Calculated properties

Compound, Symmetry, System, Method, Result
Al2InNAs2 (0 1 0), Cm, 5.6 Å slab, DFT (PBEsol), E_vac − E_CBM 4.48 eV
Cu4Zn2SiGeSe8, Amm2, -, MVS, calculated bandgap 0.79 eV